{"formula": "SnMgO2", "case": "sheet", "xc": "GGA-PBE", "orientationally averaged effective hole mass (harmonic average) [m_e]": 1.522}
{"formula": "In4GaScN6", "sg": "#8", "xc": "PET-MAD-S 1.6 (machine-learned potential)", "formation energy [eV/atom]": -0.5}
{"formula": "BiSc5Se2Te7", "case": "two-dimensional structure", "xc": "HSE", "calculated E_gap [eV]": 1.5}
{"formula": "LiAlS2", "sg": "R3m", "xc": "r2SCANh", "calculated minimum direct energy gap [eV]": 2.862}
{"formula": "MgCl2", "case": "two-dimensional structure", "xc": "HSEsol", "VBM depth below vacuum [eV]": 9.2}
{"formula": "Nb3GeO8", "sg": "#123", "xc": "MACE-MPA-0 (machine-learned potential)", "formation energy [eV/atom]": -2.2}
{"formula": "InAlGaP3", "sg": "Cm", "xc": "PET-MAD-S 1.6 (machine-learned potential)", "bulk modulus B [GPa]": 75}
{"formula": "CoZnTe2", "sg": "P3m1", "xc": "MACE-MPA-0 (machine-learned potential)", "polycrystalline shear modulus in the Voigt-Reuss-Hill approximation [GPa]": 14.55, "aggregate Young's modulus Y (VRH) [GPa]": 38.84, "c11 [GPa]": 54.02, "c12 [GPa]": 32.12, "c13 [GPa]": 24.23, "c33 [GPa]": 88.09}